First-principles data

* otherwise H-covered Si(110), band of the Si-H stretch of SiH bonded to three Si (2 modes per cell) at the reacting site after the step SiH2Cl* → SiH* + HCl(g) (at two bonded surface atoms (Si-SiH2Cl and Si-H)), 1.3 nm² cell: PBEsol (remark: not checked against measurements; the product may have lower forms) IR intensity per cell with the field normal to the surface 7.5 km/mol